Simulation summary

triclinic C<sub>12</sub>H<sub>10</sub>Cl<sub>2</sub>HgN<sub>2</sub>O<sub>4</sub> (space group P-1) (at 2 GPa) was studied in HSE06+BSE, where its binding energy of the lowest Q = 0 exciton equals 0.921 eV.

Within HSE06+BSE, triclinic C<sub>6</sub>H<sub>4</sub>ClN<sub>3</sub> (space group P-1) (at 0.5 GPa) is found to have a binding energy of the lowest Q = 0 exciton of 1.283 eV and a spectral position of the lowest-energy bright exciton of 2.653 eV.

Within HSE06+BSE, rhombohedral CsHgN<sub>3</sub>O<sub>6</sub> (space group R3) is found to have a binding energy of the lowest Q = 0 exciton of 1.798 eV.

cubic CaF<sub>2</sub> (space group Fm-3m) (+3% biaxial strain in the (110) plane, other dimensions held) was studied in HSE06+BSE, where its binding energy of the lowest Q = 0 exciton equals 1.360 eV, its spectral position of the lowest-energy bright exciton equals 7.811 eV and its index of refraction at 589 nm (excitons included) equals 1.561. As measured, unstrained CaF2 (Fm-3m) has an exciton binding energy of 1 eV (single crystal, from exciton peak to conduction band bottom, spectra accuracy about 0.6 eV, X-ray emission/quantum yield spectra) and a refractive index of 1.4338 (polycrystal, at 589 nm, 297 K, hot-pressed, 99.998% dense, spectrometer).